Calculated properties

## OH-terminated amorphous HfO2 (6.7 OH nm⁻²), In atom (bonded to 3 C, and to O of the surface) of intact adsorbed InMe3, coverage 0.84 per nm²
r2SCAN ΔSCF on r2SCAN+rVV10 geometries results
remark: its lab check passed, but had no case like this; one small patch, and a learned potential made the glass; its calibration, in a metal, may not carry over
In 3d5/2 core-electron binding energy (CEBE) from the adsorbate-free substrate's vacuum level on a scale anchored to one measured line: 447.96 eV

## bare amorphous InGaZnO4, surface In atom (bonded to 3 O, and to C of the adsorbate; 0.5 Å below the adsorbate-free surface's top heavy atom) beside reacted ZnMe2 (split into CH3Zn (on O) and CH3 (on In)), coverage 0.86 per nm²
HSE06 ΔSCF on r2SCAN+rVV10 geometries results
remark: its lab check passed, but had no case like this; one small patch, and a learned potential made the glass; its calibration, in a metal, may not carry over; other products may be lower
In 3d5/2 core-electron binding energy (CEBE) from the adsorbate-free substrate's vacuum level on a scale anchored to one measured line: 450.30 eV

## pristine In0.5Ga0.5As(110)
HSE06 ΔSCF on r2SCAN+rVV10 geometries results
remark: its lab check passed, but had no case like this; the alloy is an ordered stand-in; its calibration, in a metal, may not carry over
In 3d5/2 binding energy (interior line, about 4 Å deep, referenced to the vacuum level, calibrated to one measured line): 448.97 eV
Ga 2p3/2 binding energy (interior line, about 4 Å deep, referenced to the vacuum level, calibrated to one measured line): 1121.81 eV
As 3d5/2 binding energy (interior line, about 4 Å deep, referenced to the vacuum level, calibrated to one measured line): 45.52 eV

## pristine InAs(110), surface In atom (bonded to 3 As; 0.7 Å below the surface's top heavy atom; one of 6 alike)
HSE06 ΔSCF on r2SCAN+rVV10 geometries results
remark: its calibration, in a metal, may not carry over
In 3d5/2 ionization potential (IP, relative to vacuum, aligned to one experimental line): 449.32 eV

## pristine TiN(100), In atom (bonded to 3 C, and to N of the surface) of intact adsorbed InMe3, coverage 0.86 per nm²
r2SCAN ΔSCF on r2SCAN+rVV10 geometries results
remark: its lab check passed, but had no case like this; its calibration, in a metal, may not carry over; the hole is probably overscreened in this small cell
In 3d5/2 binding energy (referenced to the Fermi level, calibrated to one measured line): 445.03 eV

## bare (010) surface of NiSi (space group Pnma, b < a and b < c), In atom (in CH3In; bonded to C, and to 2 Ni and 2 Si of the surface) of reacted InMe3 (split into CH3In (on Ni and Si) and 2 × CH3 (on Si)), coverage 0.89 per nm²
RPBE ΔSCF on r2SCAN+rVV10 geometries results
remark: its lab check passed, but had no case like this; the thin slab distorts; the surface is metastable, as it has a lower form; its calibration, in a metal, may not carry over; other products may be lower
In 3d5/2 binding energy (referenced to the Fermi level, calibrated to one measured line): 443.87 eV

## clean Mo(110) surface, In atom (in C2H6In; bonded to 2 C, and to 4 Mo of the surface) of the adsorbed product of the step InMe3 → InMe2* + Me*, coverage 0.89 per nm²
PBEsol ΔSCF on r2SCAN+rVV10 geometries results
remark: its lab check passed, but had no case like this; its calibration, in a metal, may not carry over; the product may have lower forms
In 3d5/2 binding energy (referenced to the Fermi level, calibrated to one measured line): 443.77 eV

## pristine (0001) facet of β-phase Si3N4, In atom (bonded to 2 C, and to N of the surface) of intact adsorbed InMe3, coverage 0.67 per nm²
HSE06 ΔSCF on r2SCAN+rVV10 geometries results
remark: its lab check passed, but had no case like this; the surface is metastable, as it has a lower form; partly dissociated, with a bond stretched by over 18%; its calibration, in a metal, may not carry over; at best metastable, as a reacted form is lower
In 3d5/2 core-electron binding energy (CEBE) from the adsorbate-free substrate's vacuum level on a scale anchored to one measured line: 450.92 eV

## amorphous Al2O3 with 7.2 OH per nm², In atom (in C2H6In; bonded to 2 C, and to 2 O of the surface) of reacted InMe3 (split into C2H6In (on O) and CH3 (on Al)), coverage 0.90 per nm²
HSE06 ΔSCF on r2SCAN+rVV10 geometries results
remark: its lab check passed, but had no case like this; one small patch, and a learned potential made the glass; the surface is metastable, as it has a lower form; its calibration, in a metal, may not carry over; other products may be lower
In 3d5/2 core-electron binding energy (CEBE) from the adsorbate-free substrate's vacuum level on a scale anchored to one measured line: 449.80 eV

## bare GaN(10-10), In atom (in CH3In; bonded to C, and to N and Ga of the surface) of reacted InMe3 (split into CH3In (on Ga and N), CH3 (on N) and CH3 (on Ga)), coverage 1.01 per nm²
r2SCAN ΔSCF on r2SCAN+rVV10 geometries results
remark: its lab check passed, but had no case like this; its calibration, in a metal, may not carry over; other products may be lower
In 3d5/2 core-electron binding energy (CEBE) from the adsorbate-free substrate's vacuum level on a scale anchored to one measured line: 449.91 eV

## clean Ru(0001) surface, In atom (in CH3In; bonded to C, and to 3 Ru of the surface) of reacted InMe3 (split into CH3In (on Ru) and 2 × CH3 (on Ru)), coverage 0.99 per nm²
r2SCAN ΔSCF on r2SCAN+rVV10 geometries results
remark: its lab check passed, but had no case like this; its calibration, in a metal, may not carry over; other products may be lower
In 3d5/2 binding energy (referenced to the Fermi level, calibrated to one measured line): 443.67 eV

## hydroxylated bixbyite In2O3(111), with 3.4 bridging OH per nm², surface In atom (bonded to 5 O; 1.5 Å below the adsorbate-free surface's top heavy atom) beside the adsorbed product of the step O-H* + HfCl4 → O-HfCl3* + HCl, coverage 0.56 per nm²
PBEsol ΔSCF on r2SCAN+rVV10 geometries results
remark: its lab check passed, but had no case like this; its calibration, in a metal, may not carry over; the product may have lower forms
In 3d5/2 core-electron binding energy (CEBE) from the adsorbate-free substrate's vacuum level on a scale anchored to one measured line: 448.67 eV